Simulation summary

[r²SCAN] K2NaAlH5 in Cm: volume = 14.9 Å^3/atom
[r2SCAN+rVV10] ordered Cs0.5Na0.5InTe2 in I422: volume = 35.5 Å^3/atom